Crystal	Case	Method	Remark	Energy of the segregated solute minus that of the solute on a substitutional site in bulk NiSi2 [eV]
As substituting Si at the Σ3 (111)[1-10] symmetric tilt GB in Fm3̄m fluorite NiSi2	segregation site: most compressed Si, boundary area per solute atom = 0.88 nm²	r²SCAN	not checked against measurements	0.09